r2SCAN gives the (100) face of MgAu2O4 (P21/c, monoclinic) a surface energy γ of 0.88 J/m².

r2SCAN predicts that SrBiTi2O6 (Fm-3m) has a shear elastic modulus of 84 GPa and a modulus of elasticity of 220 GPa.

phonons at Γ and the response to a field (r²SCAN+rVV10) gives Sr3SnI2 (C2/m, monoclinic) (temperature: 900, bands: hse06, carriers: electrons, doping: 19) an εs (AMSET input) of 13.9 and a polar phonon effective energy ħω_eff of 15 meV.

r2SCAN gives V3W6Mo2 (C2/m, monoclinic) a bulk modulus of 279 GPa.

strained cells' levels (r²SCAN, without spin-orbit coupling) gives Zn13Sb10 (C2) (temperature: 600, bands: hse06, carriers: holes, doping: 19) a hole deformation potential of 1.5 eV.

HSE06 gives Zn2Si7P2S (P-4m2, tetragonal) a calculated direct gap Eg^dir of 0.82 eV and a density of 2.94 g/cm^3.

full matrix elements in PBEsol, on HSE06's bands gives ordered Ga0.5Al0.5P (P63mc, hexagonal) (carriers: holes) a hole mobility μh (full matrix elements) of 140 cm2/V·s.

phonons alone in r²SCAN, at 300 K predicts that NiCuBe2 (Fm-3m, cubic) (spin-orbit: if heavy) has a ρph(300 K) of 5.26 μΩ-cm and an electron MFP at room temperature (r²SCAN, incl. SOC correction if any) of 12.1 nm.